Simulation summary

| Formula | Case | Functional | Remark | Result |
|---|---|---|---|---|
| clean (100) surface of TiN | reaction [C5H7O2]* + Zr(NMe2)4 → NMe2* + [C5H7O2]Zr(NMe2)3* (Zr(NMe2)4 = tetrakis(dimethylamido)zirconium) at a full inhibitor layer of acetylacetone (enol) (bound by Hacac → C5H7O2* + ½ H2; 3.4 per nm²), less one molecule per cell,, 1.78 nm² surface unit cell, gas-phase pressure of 10 Pa | transition-state theory on rev-vdW-DF2//r2SCAN+rVV10 | not checked against measurements; from a constrained structure, not a true saddle; other bonds change too; the product can fall back, so it assumes a further step that takes 1 s; the top may be a constrained point on the way into the layer; with estimated vibrations | log10 of the net rate per site in s⁻¹ at 150 °C, ignoring competing reactions -22.6; log10 of the net rate per site in s⁻¹ at 250 °C, ignoring competing reactions -21.2 |
| bare Rh(111) surface | reaction SiMe3(NMe2) → SiMe3* + NMe2* (SiMe3(NMe2) = (dimethylamino)trimethylsilane), in-plane cell area 0.99 nm² | rev-vdW-DF2//r2SCAN+rVV10 | not checked against measurements; its electronic state is in doubt; r2SCAN+rVV10's magnetism here may be an artefact | reaction energy to the adsorbed products, relative to the separated reactants -1.50 eV |
| amorphous Si2N2O surface model with NH2, OH and NH groups at respective areal densities of 1.7, 3.4 and 3.4 nm⁻² | reaction Ru(dmbd)(CO)3 → Ru(dmbd)(CO)2* + CO (Ru(dmbd)(CO)3 = tricarbonyl(2,3-dimethylbutadiene)ruthenium), in-plane cell area 1.18 nm² | ωB97M-V//r2SCAN+rVV10 | not checked against measurements; its edge-sharing tetrahedra may be unusually reactive; one patch of a glass that a learned potential made; the slab has a lower form | reaction energy to the adsorbed products, relative to the separated reactants 0.39 eV; overall reaction energy, separated reactants to separated products 0.58 eV; gaseous product desorption energy 0.19 eV |
| bare Cu(111) | reaction C5H7N2* + H2 → IMe + H* at a full inhibitor layer of 1,3-dimethylimidazol-2-ylidene (bound by IMe → C5H7N2* + ½ H2; 3.4 per nm²), 1.48 nm² cell, gas at 10 Pa | transition-state theory on optB88-vdW//r2SCAN+rVV10 | r2SCAN+rVV10 missed its lab check on layers' densities and losses | Arrhenius activation energy of the gaseous product's desorption step, 250 °C 1.22 eV; lg(k_des/s⁻¹) for gaseous product desorption, T = 250 °C 6.4 |
| 2×1 reconstruction of Si(100) with one NH2 and one H coadsorbed on each dimer and NH2 at the same end of every dimer in a row | reaction Ru(tmm)(CO)3 → Ru(tmm)(CO)2* + CO (Ru(tmm)(CO)3 = tricarbonyl(trimethylenemethane)ruthenium) at a full inhibitor layer of butanethiol (bound by BuSH + NH2* → C4H9S* + NH3; 3.4 per nm²), less one molecule per cell,, 1.18 nm² surface unit cell, gas-phase pressure of 10 Pa | transition-state theory on optB88-vdW//r2SCAN+rVV10 | not checked against measurements; an unconfirmed saddle; the separated products may be too high; with estimated vibrations | log10 of the net rate per site in s⁻¹ at 150 °C, ignoring competing reactions -12.2; log10 of the net rate per site in s⁻¹ at 250 °C, ignoring competing reactions -9.9; log10 of the net rate per site in s⁻¹ at 350 °C, ignoring competing reactions -8.2 |
| amorphous WO3 with 4.1 OH per nm² (a model of tungsten's native oxide) | reaction O-H* + MoO2Cl2 → O-MoO2Cl* + HCl at a full inhibitor layer of butylphosphonic acid (bound by BuPO3H2 + OH* → PC4H10O3* + H2O; 1.4 per nm²), less one molecule per cell,, 1.46 nm² cell, gas at 10 Pa | transition-state theory on optB88-vdW//r2SCAN+rVV10 | not checked against measurements; a lower path may exist; from a constrained structure, not a true saddle; one patch of a glass that a learned potential made; the constraint may raise the top; with estimated vibrations | log10 of the net rate per site in s⁻¹ at 250 °C, ignoring competing reactions 1.0; log10 of the net rate per site in s⁻¹ at 400 °C, ignoring competing reactions 0.6; log10 of the net rate per site in s⁻¹ at 550 °C, ignoring competing reactions 0.4 |
| disordered RuO2 layer on Ru(0001), with 3.8 OH per nm² (a model of ruthenium's native oxide) | reaction MoO2Br2 → MoO2Br* + Br*, 1.57 nm² cell | r2SCAN+rVV10 | not checked against measurements; one patch of a glass that a learned potential made | reaction energy to the adsorbed products, relative to the separated reactants -1.37 eV |
| amorphous MoO3 surface bearing 4.1 OH groups per square nanometer, a model of the native oxide on Mo metal | reaction [C4H12NSi]* + Ru(tmm)(CO)3 → [C4H12NSi]Ru(tmm)(CO)2* + CO (Ru(tmm)(CO)3 = tricarbonyl(trimethylenemethane)ruthenium) at a full inhibitor layer of bis(dimethylamino)dimethylsilane (bound by SiMe2(NMe2)2 + H* → SiC4H12N* + C2H7N; 2.0 per nm²), in-plane cell area 1.46 nm² | r2SCAN+rVV10 | an unconfirmed saddle; one patch of a glass that a learned potential made | reacting Ru-N distance at the transition state 2.95 Å; reacting Ru-C distance at the transition state 2.73 Å |